First-principles data

We ran HSE06 ΔSCF on r2SCAN geometries on an O atom (of a hydroxyl; neighbours Ga at 1.85 Å (which has 4 O), Ga at 2.01 Å (6 O); H at 1.006 Å; 1.01 Å from the defect) at interstitial H (charge -1; as a hydroxyl; nearest metals Ga at 2.2 Å, Ga at 2.5 Å, Ga at 2.7 Å, Zn at 2.8 Å and In at 3.0 Å) in InGaZnO4 in the amorphous phase (remark: a learned potential made the glass; metals trap two of the electrons, and in HSE06 such forms are almost never as stable as charge +1; includes a lasting rearrangement of the glass; without the cell's charged background, about 0.2 eV higher per unit of positive charge) and found that its core-level O 1s binding-energy shift (relative to its element's mean in the defect-free film) is 0.18 eV.